Q: What does harmonic transition-state theory on r2SCAN+rVV10//rev-vdW-DF2 give for the splitting of H<sub>2</sub>* into 2 H* on Si-terminated tetragonal WSi<sub>2</sub>(112) with O precoverage of 12.1 per nm² (supercell area of 1.24 nm²) (remark: the same calculation in rev-vdW-DF2 missed its lab check on clean surfaces' barriers; the surface itself rearranges; the barrier may be too high, as the path starts above the reactants' lowest state; the layer rearranges into a higher form than its reference, and a lower one may exist; may include a further rebuilding of the surface)?
A: The log10 of the forward rate constant in s⁻¹ (200 °C) is 3.6, the log10 of the forward rate constant in s⁻¹ (300 °C) is 4.8 and the log10 of the forward rate constant in s⁻¹ (400 °C) is 5.6.

Task: estimate the harmonic transition-state theory on RPBE//rev-vdW-DF2 result for the surface reaction C<sub>6</sub>H<sub>6</sub>(ads) → cyclo[CCHCHCHCHCH](ads) + H(ads) on Rh(100).
Answer: log10 of the forward rate constant in s⁻¹ (200 °C) -1.0, log10 of the forward rate constant in s⁻¹ (300 °C) 1.5, log10 of the forward rate constant in s⁻¹ (400 °C) 3.2, log10 of the backward rate constant in s⁻¹ (300 °C, per site at unit coverages) 8.8 and log10 of the reaction probability per collision from the gas (300 °C) -4.9

Q: What does harmonic transition-state theory on rev-vdW-DF2 give for the surface reaction SiHCl<sub>3</sub>_ad → SiHCl<sub>2</sub>_ad + Cl_ad on Si-terminated NbSi<sub>2</sub>(10-12) in the presence of 6.5 coadsorbed Br per nm² (supercell area of 1.53 nm²) (remark: this method missed its lab check on clean surfaces' barriers; the surface itself rearranges; the layer rearranges into a higher form than its reference, and a lower one may exist)?
A: The log10 of the forward rate constant in s⁻¹ (200 °C) is -17.9, the log10 of the forward rate constant in s⁻¹ (300 °C) is -12.7, the log10 of the forward rate constant in s⁻¹ (400 °C) is -9.1, the log10 of the backward rate constant in s⁻¹ (300 °C, per site at unit coverages) is -5.6 and the log10 of the reaction probability per collision from the gas (300 °C, if the layer doesn't block it) is -26.1.

Q: What does harmonic transition-state theory on RPBE//rev-vdW-DF2 give for the reaction Co(cyclo[CCHCHCHCH])(CO)2* → Co(CO)2* + cyclo[CCHCHCHCH]* on Co/Si-terminated CoSi2(110)?
A: The log10 of the forward rate constant in s⁻¹ (200 °C) is 8.1, the log10 of the forward rate constant in s⁻¹ (300 °C) is 9.2, the log10 of the forward rate constant in s⁻¹ (400 °C) is 10.0 and the log10 of the backward rate constant in s⁻¹ (300 °C, per site at unit coverages) is 7.7.

Task: estimate the harmonic transition-state theory on r2SCAN+rVV10//rev-vdW-DF2 result for the reaction Ti(N(CH3)2)3(Cp)* → Ti(N(CH3)2)2(Cp)* + N(CH3)2* on Si-terminated C54-TiSi2(111) precovered with 17.6 Ti per nm² (1.82 nm² cell) (remark: the same calculation in rev-vdW-DF2 missed its lab check on clean surfaces' barriers; the program warned about an electronic state; an adsorbed state may be short-lived; the surface itself rearranges; may be too fast, as any rise to the separated fragments isn't counted).
Answer: log10 of the forward rate constant in s⁻¹ (200 °C) 6.1, log10 of the forward rate constant in s⁻¹ (300 °C) 7.1 and log10 of the forward rate constant in s⁻¹ (400 °C) 7.9

Task: estimate the harmonic transition-state theory on r2SCAN+rVV10//rev-vdW-DF2 result for the bond scission of adsorbed HCOOH that gives HCOO* and H* on iridium (100) (remark: the same calculation in rev-vdW-DF2 missed its lab check on barriers).
Answer: log10 of the forward rate constant in s⁻¹ (200 °C) 10.3, log10 of the forward rate constant in s⁻¹ (300 °C) 10.7, log10 of the forward rate constant in s⁻¹ (400 °C) 11.1, log10 of the backward rate constant in s⁻¹ (300 °C, per site at unit coverages) 2.4 and log10 of the reaction probability per collision from the gas (300 °C) 0.0

Task: estimate the harmonic transition-state theory on RPBE//rev-vdW-DF2 result for H<sub>2</sub>O* → OH* + H* on Ru(0001) precovered with 2.0 CH<sub>2</sub>CHCHCH<sub>2</sub>/nm² (supercell area of 1.02 nm²).
Answer: log10 of the forward rate constant in s⁻¹ (200 °C) 6.4, log10 of the forward rate constant in s⁻¹ (300 °C) 7.4, log10 of the forward rate constant in s⁻¹ (400 °C) 8.2 and log10 of the backward rate constant in s⁻¹ (300 °C, per site at unit coverages) 4.6

Task: estimate the harmonic transition-state theory on optB88-vdW//rev-vdW-DF2 result for the reaction Cu(dmap)2* → Cu(dmap)* + dmap* on Al-terminated θ-CuAl2(001) precovered with 21.9 Cu per nm² (1.83 nm² cell, dmap: 1-dimethylamino-2-propoxide) (remark: the same calculation in rev-vdW-DF2 missed its lab check on clean surfaces' barriers; the surface itself rearranges; a bond is so stretched that an adsorbate may be little more than its pieces; the layer has a lower arrangement that the search missed; the saddle has no imaginary mode on a rigid slab; the layer rearranges into a lower form than its reference; the layer is metastable; may be too fast, as any rise to the separated fragments isn't counted).
Answer: log10 of the forward rate constant in s⁻¹ (200 °C) 8.9, log10 of the forward rate constant in s⁻¹ (300 °C) 9.5 and log10 of the forward rate constant in s⁻¹ (400 °C) 9.9

Task: estimate the harmonic transition-state theory on RPBE//rev-vdW-DF2 result for the reaction IrCl(CO)3* → IrCl(CO)2* + CO* on Si-terminated IrSi(011) (axes b < a < c) precovered with 7.6 CH3 per nm² (1.57 nm² cell) (remark: an adsorbed state may be short-lived; the layer rearranges into a higher form than its reference, and a lower one may exist; may be too fast, as any rise to the separated fragments isn't counted; the reactant is unbound in this method, so this means little).
Answer: log10 of the forward rate constant in s⁻¹ (200 °C) -18.6, log10 of the forward rate constant in s⁻¹ (300 °C) -13.5 and log10 of the forward rate constant in s⁻¹ (400 °C) -10.0

Task: estimate the harmonic transition-state theory on optB88-vdW//rev-vdW-DF2 result for HCOOH* → COOH* + H* on Mo(110) precovered with 3.6 PF<sub>3</sub>/nm² (supercell area of 1.12 nm²) (remark: the same calculation in rev-vdW-DF2 missed its lab check on clean surfaces' barriers).
Answer: log10 of the forward rate constant in s⁻¹ (200 °C) 9.7, log10 of the forward rate constant in s⁻¹ (300 °C) 10.4, log10 of the forward rate constant in s⁻¹ (400 °C) 10.9 and log10 of the backward rate constant in s⁻¹ (300 °C, per site at unit coverages) 5.7

Task: estimate the harmonic transition-state theory on r2SCAN+rVV10//rev-vdW-DF2 result for the reaction TiCpCl* → TiCl* + (Cp)* on Si/Ti-terminated Ti5Si3(0001) (remark: the same calculation in rev-vdW-DF2 missed its lab check on barriers; run without spin, with rev-vdW-DF2's change with spin added; the program warned about an electronic state; the saddle has no imaginary mode on a rigid slab).
Answer: log10 of the forward rate constant in s⁻¹ (200 °C) 4.3, log10 of the forward rate constant in s⁻¹ (300 °C) 5.9, log10 of the forward rate constant in s⁻¹ (400 °C) 7.0 and log10 of the backward rate constant in s⁻¹ (300 °C, per site at unit coverages) 9.6

Q: What does harmonic transition-state theory on rev-vdW-DF2 give for dissociation of adsorbed TaCl<sub>5</sub> into TaCl<sub>4</sub>* and Cl* on Al-terminated Al<sub>3</sub>Ta(110) bearing 5.0 C<sub>2</sub>H<sub>5</sub> per nm² (supercell area of 1.4 nm²) (remark: this method missed its lab check on clean surfaces' barriers; the layer rearranges into a higher form than its reference, and a lower one may exist; no saddle was found on the path; may be too fast, as any rise to the separated fragments isn't counted)?
A: The log10 of the forward rate constant in s⁻¹ (200 °C) is 4.6, the log10 of the forward rate constant in s⁻¹ (300 °C) is 6.4, the log10 of the forward rate constant in s⁻¹ (400 °C) is 7.6 and the log10 of the reaction probability per collision from the gas (300 °C, if the layer doesn't block it) is -7.1.

Task: estimate the harmonic transition-state theory on RPBE//rev-vdW-DF2 result for the reaction Al(CH3)2(Cp)* → Al(CH3)(Cp)* + CH3* on Al-terminated RuAl(100) (remark: an adsorbate's ring lies on the surface, and has nearly left its metal).
Answer: log10 of the forward rate constant in s⁻¹ (200 °C) 4.9, log10 of the forward rate constant in s⁻¹ (300 °C) 6.4 and log10 of the forward rate constant in s⁻¹ (400 °C) 7.4

Q: What does harmonic transition-state theory on RPBE//rev-vdW-DF2 give for the reaction Hf(CH3)2Cp2* → Hf(CH2)(CH3)Cp2* + H* on Hf/N-terminated HfN(100) (remark: an adsorbed state has a lower form, perhaps behind a barrier; the barrier may be too low, as DFT didn't follow the whole path; the reactant is unbound in this method, so this means little)?
A: The log10 of the forward rate constant in s⁻¹ (200 °C) is -1.4, the log10 of the forward rate constant in s⁻¹ (300 °C) is 0.9 and the log10 of the forward rate constant in s⁻¹ (400 °C) is 2.5.

Q: What does harmonic transition-state theory on r2SCAN+rVV10//rev-vdW-DF2 give for the splitting of CH<sub>3</sub>N(CH<sub>3</sub>)CH<sub>2</sub>CHN(CH<sub>3</sub>)CH<sub>3</sub>* into CH<sub>3</sub>N(CH<sub>3</sub>)CHCH<sub>2</sub>* and N(CH<sub>3</sub>)<sub>2</sub>* on the NiAl(100) surface with aluminum as the outermost layer (remark: the same calculation in rev-vdW-DF2 missed its lab check on barriers)?
A: The log10 of the forward rate constant in s⁻¹ (200 °C) is 5.6, the log10 of the forward rate constant in s⁻¹ (300 °C) is 7.1, the log10 of the forward rate constant in s⁻¹ (400 °C) is 8.1 and the log10 of the backward rate constant in s⁻¹ (300 °C, per site at unit coverages) is -8.4.

Task: estimate the harmonic transition-state theory on RPBE//rev-vdW-DF2 result for the surface reaction TiF<sub>4</sub>_ad → TiF<sub>3</sub>_ad + F_ad on Al-terminated Al<sub>3</sub>Ti(110) in the presence of 17.1 coadsorbed H per nm² (supercell area of 1.4 nm²) (remark: the layer rearranges into a higher form than its reference, and a lower one may exist; the search may have missed a lower arrangement of the layer; may be too fast, as any rise to the separated fragments isn't counted).
Answer: log10 of the forward rate constant in s⁻¹ (200 °C) 0.3, log10 of the forward rate constant in s⁻¹ (300 °C) 2.2, log10 of the forward rate constant in s⁻¹ (400 °C) 3.5 and log10 of the reaction probability per collision from the gas (300 °C, if the layer doesn't block it) -11.0

Task: estimate the harmonic transition-state theory on r2SCAN+rVV10//rev-vdW-DF2 result for the reaction Al(CH3)2Cl* → Al(CH3)Cl* + CH3* on Al/Co-terminated CoAl(110) precovered with 3.3 CH2CHCH2 per nm² (0.91 nm² cell) (remark: the same calculation in rev-vdW-DF2 missed its lab check on clean surfaces' barriers; the barrier may be too high, as the path starts above the reactants' lowest state; the saddle has no imaginary mode on a rigid slab; the slab's lower magnetic state isn't used; may be too fast, as any rise to the separated fragments isn't counted).
Answer: log10 of the forward rate constant in s⁻¹ (200 °C) 5.2, log10 of the forward rate constant in s⁻¹ (300 °C) 6.4, log10 of the forward rate constant in s⁻¹ (400 °C) 7.2 and log10 of the reaction probability per collision from the gas (300 °C, if the layer doesn't block it) 0.0

Q: What does harmonic transition-state theory on rev-vdW-DF2 give for the reaction Rh(cyclo[CCHCHCHCH])(C2H4)2* → Rh(C2H4)2* + cyclo[CCHCHCHCH]* on Al/Rh-terminated RhAl(110) (remark: this method missed its lab check on barriers; an adsorbate's ring lies on the surface, and has nearly left its metal)?
A: The log10 of the forward rate constant in s⁻¹ (200 °C) is 8.2, the log10 of the forward rate constant in s⁻¹ (300 °C) is 9.0 and the log10 of the forward rate constant in s⁻¹ (400 °C) is 9.7.

Task: estimate the harmonic transition-state theory on rev-vdW-DF2 result for the surface reaction NH<sub>3</sub>* + Cl* → NH<sub>2</sub>* + HCl* on the Si-terminated Mo<sub>5</sub>Si<sub>3</sub>(110) surface (remark: this method missed its lab check on barriers).
Answer: log10 of the forward rate constant in s⁻¹ (200 °C, per site at unit coverages) -2.2, log10 of the forward rate constant in s⁻¹ (300 °C, per site at unit coverages) 0.3, log10 of the forward rate constant in s⁻¹ (400 °C, per site at unit coverages) 2.2 and log10 of the backward rate constant in s⁻¹ (300 °C, per site at unit coverages) 7.8

Task: estimate the harmonic transition-state theory on r2SCAN+rVV10//rev-vdW-DF2 result for dissociation of adsorbed SiHCl<sub>3</sub> into SiCl<sub>3</sub>* and H* on Si-terminated Mo<sub>3</sub>Si(110) bearing 3.7 N(CH<sub>3</sub>)<sub>2</sub> per nm² (supercell area of 1.35 nm²) (remark: the same calculation in rev-vdW-DF2 missed its lab check on clean surfaces' barriers; the layer rearranges into a higher form than its reference, and a lower one may exist; the search may have missed a lower arrangement of the layer; may be too fast, as any rise to the separated fragments isn't counted).
Answer: log10 of the forward rate constant in s⁻¹ (200 °C) 6.6, log10 of the forward rate constant in s⁻¹ (300 °C) 7.5 and log10 of the forward rate constant in s⁻¹ (400 °C) 8.2

Q: What does harmonic transition-state theory on r2SCAN+rVV10//rev-vdW-DF2 give for the reaction Ni(CH2CHCH2)(Cp)* → Ni(CH2CHCH2)* + (Cp)* on Ni/Si-terminated NiSi(111) precovered with 4.3 I per nm² (supercell area of 1.16 nm²) (remark: the same calculation in rev-vdW-DF2 missed its lab check on clean surfaces' barriers; the layer rearranges into a higher form than its reference, and a lower one may exist; DFT didn't follow the whole path; may be too fast, as any rise to the separated fragments isn't counted)?
A: The log10 of the forward rate constant in s⁻¹ (200 °C) is 5.4, the log10 of the forward rate constant in s⁻¹ (300 °C) is 6.8 and the log10 of the forward rate constant in s⁻¹ (400 °C) is 7.8.

Task: estimate the harmonic transition-state theory on RPBE//rev-vdW-DF2 result for the dissociation step Si<sub>3</sub>H<sub>8</sub>(a) → SiH<sub>3</sub>SiH<sub>2</sub>(a) + SiH<sub>3</sub>(a) on the Si-terminated NiSi<sub>2</sub>(111) slab with extra Si preadsorbed at an areal density of 15.6 nm⁻² (supercell area of 1.15 nm²) (remark: the reactant is unbound in this method, so this means little).
Answer: log10 of the forward rate constant in s⁻¹ (200 °C) -1.4, log10 of the forward rate constant in s⁻¹ (300 °C) 0.9 and log10 of the forward rate constant in s⁻¹ (400 °C) 2.6

Task: estimate the harmonic transition-state theory on RPBE//rev-vdW-DF2 result for the reaction AlH(dmap)* → Al(dmap)* + H* on Al-terminated Ni2Al3(10-11) (dmap: 1-dimethylamino-2-propoxide).
Answer: log10 of the forward rate constant in s⁻¹ (200 °C) 8.5, log10 of the forward rate constant in s⁻¹ (300 °C) 9.3, log10 of the forward rate constant in s⁻¹ (400 °C) 9.9 and log10 of the backward rate constant in s⁻¹ (300 °C, per site at unit coverages) 8.3

Task: estimate the harmonic transition-state theory on r2SCAN+rVV10//rev-vdW-DF2 result for MoF<sub>6</sub>* + SiCl<sub>3</sub>* → MoF<sub>5</sub>* + SiCl<sub>3</sub>F* on Mo/Si-terminated t-MoSi<sub>2</sub>(110) (remark: the same calculation in rev-vdW-DF2 missed its lab check on barriers; DFT didn't follow the whole path).
Answer: log10 of the forward rate constant in s⁻¹ (200 °C, per site at unit coverages) 6.1, log10 of the forward rate constant in s⁻¹ (300 °C, per site at unit coverages) 7.3, log10 of the forward rate constant in s⁻¹ (400 °C, per site at unit coverages) 8.1 and log10 of the backward rate constant in s⁻¹ (300 °C, per site at unit coverages) -9.0